Calculated properties

At the PBEsol level, zinc-blende InAs (F-43m) (remark: the host's gap nearly or wholly closes in this functional) shows a stretching force constant between As and In (the 4 nearest In) of 5.2 eV/Å².